r²SCAN gives Tl$_{2}$Li$_{3}$ in R$\bar{3}$m, No. 166 a plasma frequency of 5.51 eV, a rms Fermi velocity of 10.0 ×10⁵ m/s, a resistivity times mean free path of 16.6 ×10⁻¹⁶ Ω m², a lowest plasma frequency of 4.49 eV, a highest plasma frequency of 5.95 eV and a resistivity times mean free path along best axis of 14.5 ×10⁻¹⁶ Ω m². r²SCAN gives Nb$_{4}$MgS$_{8}$ in P6$_{3}$/mmc, No. 194 a plasma frequency of 1.73 eV, a rms Fermi velocity of 2.56 ×10⁵ m/s, a resistivity times mean free path of 45.6 ×10⁻¹⁶ Ω m², a lowest plasma frequency of 0.65 eV, a highest plasma frequency of 2.07 eV and a resistivity times mean free path along best axis of 32.2 ×10⁻¹⁶ Ω m². r²SCAN gives Y4AuZn3 in P4/mmm a plasma frequency of 3.69 eV, a rms Fermi velocity of 3.87 ×10⁵ m/s, a resistivity times mean free path of 15.2 ×10⁻¹⁶ Ω m², a lowest plasma frequency of 3.13 eV, a highest plasma frequency of 3.93 eV and a resistivity times mean free path along best axis of 13.7 ×10⁻¹⁶ Ω m². r²SCAN predicts that Al$_{8}$CaSr$_{3}$ in R3m, No. 160 has a plasma frequency of 5.15 eV, a rms Fermi velocity of 7.30 ×10⁵ m/s, a resistivity times mean free path of 14.0 ×10⁻¹⁶ Ω m², a lowest plasma frequency of 4.67 eV, a highest plasma frequency of 5.37 eV and a resistivity times mean free path along best axis of 12.8 ×10⁻¹⁶ Ω m².